DFT-r2SCAN predicts that Pt_Zr in rhombohedral Pb2ZrTiO6 in R3m has a Pt–O nearest-neighbour bond length for charge 0 of 2.00 Å, an off-centre displacement of the Pt atom at charge 0 of 0.23 Å, a Pt–O nearest-neighbour bond length for charge -4 of 1.99 Å and an off-centre displacement of the Pt atom at charge -4 of 1.27 Å.